DFT results

Compound; Space group; System; Functional; Remark; Result
rhombohedral InMg5(10-10) surface; R32, rhombohedral; 9.5 Å film; PBEsol; -; density of electronic states g(E) within roughly 0.2 eV on either side of the Fermi level 0.449 states/eV per atom
tetragonal Ga2RhSc3; P4/mmm, tetragonal; -; r2SCAN+D3(BJ)-ATM; -; density of electronic states g(E) within roughly 0.2 eV on either side of the Fermi level 0.460 states/eV per atom
tetragonal Ag2CuInSe4(100) surface; I-42m, tetragonal; 10.7 Å film; PBEsol; -; density of electronic states g(E) within roughly 0.2 eV on either side of the Fermi level 0.491 states/eV per atom
monoclinic Al3Nb2(100) surface; C2/m, monoclinic; 3.5 Å film; MS1; -; density of electronic states g(E) within roughly 0.2 eV on either side of the Fermi level 0.656 states/eV per atom
tetragonal RhSc2Zn; P4/mmm, tetragonal; -; rMS-RPBEl; -; "density of electronic states g(E) within roughly 0.2 eV on either side of the Fermi level 0.580 states/eV per atom; average Fermi velocity 4.679 10⁵ m/s"
tetragonal Al4PtRh3(110) surface; P4/mmm, tetragonal; 10.4 Å film; optB88-vdW; -; density of electronic states g(E) within roughly 0.2 eV on either side of the Fermi level 0.393 states/eV per atom
orthorhombic CrIr5(010) surface; Cmmm, orthorhombic; 5.7 Å film; HSE12; -; "density of electronic states g(E) within roughly 0.2 eV on either side of the Fermi level 0.592 states/eV per atom; near-E_F spin polarization 22.48 %; largest atomic spin magnetic moment 2.983 μB"
hexagonal Au2MgSc(10-10) surface; P6_3/mmc, hexagonal; 11.8 Å film; HSEsol; -; density of electronic states g(E) within roughly 0.2 eV on either side of the Fermi level 0.474 states/eV per atom
hexagonal close-packed barium(0001) surface; -; 10.7 Å film; PBEsol; -; density of electronic states g(E) within roughly 0.2 eV on either side of the Fermi level 2.171 states/eV per atom
tetragonal Au4NiY5; P4/mmm, tetragonal; -; PBEsol; -; density of electronic states g(E) within roughly 0.2 eV on either side of the Fermi level 0.662 states/eV per atom
tetragonal HfRu4Zr5(110) surface; P4/mmm, tetragonal; 4.6 Å film; r2SCAN; doubtful; density of electronic states g(E) within roughly 0.2 eV on either side of the Fermi level 0.812 states/eV per atom
trigonal CoMo2Ni2Si4(10-10) surface; P-3m1, trigonal; 6.5 Å film; SG4; -; density of electronic states g(E) within roughly 0.2 eV on either side of the Fermi level 0.687 states/eV per atom
tetragonal NiTi4Zn(101) surface; P4/mmm, tetragonal; 11.4 Å film; PBEsol; -; density of electronic states g(E) within roughly 0.2 eV on either side of the Fermi level 0.977 states/eV per atom
SrAgCu; P-6m2; (11-20) surface, 8.9 Å film; HSE06; -; density of electronic states g(E) within roughly 0.2 eV on either side of the Fermi level 0.415 states/eV per atom
tetragonal Hf3Si(100) surface; I4/mmm, tetragonal; 6.2 Å film; r2SCAN; -; density of electronic states g(E) within roughly 0.2 eV on either side of the Fermi level 1.122 states/eV per atom
monoclinic Se4SnZr; P2/m, monoclinic; freestanding sheet, 2 layers; r2SCAN+D3(BJ); -; density of electronic states g(E) within roughly 0.2 eV on either side of the Fermi level 0.165 states/eV per atom